Simulation summary

Ta2Nb4As3P3 (P1)
functional: MS0
density of states within about 0.4 eV of the Fermi energy: 0.215 states/eV per atom

orthorhombic MoTiHfC₂N (Imm2)
functional: r²SCAN+SOC
density of states within about 0.4 eV of the Fermi energy: 0.353 states/eV per atom

Zr3CN2 (P-6m2), neutral C interstitial, 36-atom cell
functional: HSE06
density of states within about 0.4 eV of the Fermi energy: 0.223 states/eV per atom

trigonal ZnCu₈La₃ (P3m1), point defect La_Cu (q = 0) (next to 6 Cu and 6 La), 36 atoms/cell
functional: PBEsol
density of states within about 0.4 eV of the Fermi energy: 0.576 states/eV per atom

hexagonal InMg₃ (P6₃/mmc), point defect Vac_Mg (q = 0), 24 atoms/cell
functional: HSE06
density of states within about 0.4 eV of the Fermi energy: 0.352 states/eV per atom

hexagonal Ru₁₂Sc₂P₇ (P6̄), point defect Se_P (7-fold site), 1 of 14 replaced
functional: r2SCAN
density of states within about 0.4 eV of the Fermi energy: 0.447 states/eV per atom

rhombohedral In₂Cu₁₇ (R3̄m)
functional: vdW-DF3-opt2
density of states within about 0.4 eV of the Fermi energy: 0.345 states/eV per atom

monoclinic GaV₅Ge₂ (C2/c)
functional: HISS
density of states within about 0.4 eV of the Fermi energy: 0.503 states/eV per atom